elementary step CH₃CH(CH₃)NH₂* → CH₃CH(CH₃)NH* + H* on the Al/Cu-terminated η2-CuAl(001) surface, with cell axes ordered b < c < a by rev-vdW-DF2 => dTS(N-H), breaking bond 1.60 angstrom, magnitude of the imaginary frequency at the transition state in the rigid-slab approximation 1072 1/cm, net QTAIM charge on the adsorbate in the transition state -0.93 e, ΔE_ZPE‡ for the forward reaction -0.23 eV
reaction Hf(N(CH3)2)Cp(NH)* → Hf(N(CH3)2)CpN* + H* on Hf/N-terminated HfN(100) by rev-vdW-DF2 (remark: the barrier may be too low, as DFT didn't follow the whole path) => dTS(N-H), breaking bond 1.43 angstrom, magnitude of the imaginary frequency at the transition state in the rigid-slab approximation 1431 1/cm, net QTAIM charge on the adsorbate in the transition state -0.93 e, ΔE_ZPE‡ for the forward reaction -0.13 eV